BeHgPbSe4 (space group Ama2) by MS2 (remark: doubtful: it includes the strain energy of another functional's geometry) => energy relative to the I-4 ordering 37.33 meV atom⁻¹
Ag2MnGaSe4 (space group Fmm2) by SevenNet-0 (machine-learned potential) => energy relative to the I-4 ordering 9.055 meV atom⁻¹